Calculated properties

Q: What does r2SCAN+rVV10 give for the band of the antisymmetric Si-H stretch of SiH3 bonded to Si (one mode per cell) at the reacting site after the step Si2H6(g) → Si2H5* + H* (at an adatom and the nearest rest atom (bare Si and bare Si)) on clean Si(111)-2×2 with adatoms (A_cell = 1.5 nm²) (remark: the product may have lower forms)?
A: The vibrational frequency in the harmonic approximation is 2211 cm⁻¹, the ν_anh (Morse estimate) is 2133 cm⁻¹ and the harmonic frequency of the deuterated isotopologue (D replacing H) is 1597 cm⁻¹.

Task: estimate the HSE06-D3(BJ) result for the band of the wag of NH2 bonded to Hf and Si (the higher in wavenumber of 2 such; one mode per cell) at the reacting site after the step N-H* + HfCl4 → N-HfCl3* + HCl on α-cristobalite SiO2(101) with 4.9 NH2 per nm² (1.6 nm² cell) (remark: such values missed their lab check in r2SCAN+rVV10; one of several forms of this termination; the product may have lower forms).
Answer: vibrational frequency in the harmonic approximation 978 cm⁻¹